{"formula": "TiN on 2.57 nm HfO2 and 0.4 nm SiO2, cap plane with 2 Al and 1 Zr, oxygen plane with 3 vacant, contact plane with 4 vacant", "xc": "PBE", "threshold voltage Vth [V]": 0.533, "log10 of the gate leakage current density [A/cm²]": -7.00, "channel charge per unit area [10¹²/cm²]": 2.68, "effective work function (EWF) [eV]": 4.73, "work of separation per unit area [J/m^2]": 7.10}
{"formula": "TiC on 1.8 nm HfO2 and 0.7 nm SiO2, oxygen plane with 3 C, contact plane with 4 Hf", "xc": "PBE", "threshold voltage Vth [V]": 0.478, "log10 of the gate leakage current density [A/cm²]": -4.80, "channel charge per unit area [10¹²/cm²]": 3.18, "effective work function (EWF) [eV]": 4.68, "work of separation per unit area [J/m^2]": 8.61}
{"formula": "WC on 2.2 nm HfO2 and 0.5 nm SiO2, oxygen plane with 1 C and 2 N", "xc": "drift-diffusion with the PBEsol/HSE06 barrier", "threshold voltage Vth [V]": 0.196, "channel charge per unit area [10¹²/cm²]": 8.66}
{"formula": "HfN/HfO₂ (2.2 nm)/SiO₂ (0.7 nm) with 3 C in the oxygen plane", "xc": "PBE", "threshold voltage Vth [V]": 0.295, "log10 of the gate leakage current density [A/cm²]": -5.71, "effective work function (EWF) [eV]": 4.51, "work of separation per unit area [J/m^2]": 8.74}